Q: What does DFT-PBE give for GaAlO$_3$ (space group Cm) (-1% strain applied along the [010] axis)?
A: The longest distance from O to its first shell of neighbours is 2.074 Å and the mean transverse strain is 0.247 %.

Task: estimate the DFT-PBEsol result for TiSiO4 (space group P2) (+1.5% biaxial strain in the (100) plane).
Answer: longest distance from O to its first shell of neighbours 1.814 Å and strain normal to the (100) plane 0.091 %

Task: estimate the DFT (LDA) result for Mg3Zn5O8 (space group Pm) (-1% uniaxial strain along [001]).
Answer: longest distance from O to its first shell of neighbours 1.970 Å and mean transverse strain 0.365 %

Task: estimate the DFT-PBE result for Rh2O3(III)-type In$_2$O$_3$ (+3% isotropic strain within the (001) plane).
Answer: longest distance from O to its first shell of neighbours 2.390 Å and strain normal to the (001) plane -2.800 %

Task: estimate the DFT-PBEsol result for GeSiO4 (space group Cmmm) (+3% biaxial strain in the (001) plane).
Answer: longest distance from O to its first shell of neighbours 2.004 Å and strain normal to the (001) plane -1.540 %

Task: estimate the DFT-PBEsol result for CaPbTi$_2$O$_6$ (space group Pmm2) (-1.5% strain applied along the [010] axis).
Answer: longest distance from O to its first shell of neighbours 1.983 Å and mean transverse strain 0.994 %

Task: estimate the DFT-r2SCAN result for BaCa2Ti3O9 (space group Cmmm) (at 1.5 GPa).
Answer: longest distance from O to its first shell of neighbours 1.967 Å and change in volume -0.773 %

Task: estimate the DFT-PBEsol result for ordered Sn$_{0.5}$Ge$_{0.25}$Si$_{0.25}$O$_2$ (space group Cmm2) (-4.5% strain applied along the [001] axis).
Answer: longest distance from O to its first shell of neighbours 2.046 Å and mean transverse strain 1.642 %